Calculated properties

cubic YScRhNi (F-43m), Sc-site Zr, 1 in 8 by r2SCAN+SOC => density of states N(E) averaged over approximately EF ± 0.4 eV 0.613 states/eV per atom
orthorhombic SrSnS3 (Cmcm) by r²SCAN => calculated largest energy gap near the Fermi level 0.603 eV, calculated electronic gap between occupied and empty levels 0.603 eV
InGaP2 (P-4m2), neutral P-on-In antisite (site 1 of 2), 32-atom cell by HSE06 (remark: doubtful: the cell, or its vacuum, may be too small for this result) => calculated largest energy gap near the Fermi level 0.958 eV, calculated electronic gap between occupied and empty levels 0.958 eV [measured: undoped In0.5Ga0.5P (alloy): band gap = 1.99 eV (13 K, direct)]
SrCa5Te6 (C2/m), Bi substituting for Te (site 1 of 2), 1 in 18 by SevenNet-l3i5+D3(BJ) (machine-learned potential) => substitution energy E_sub 2.18 eV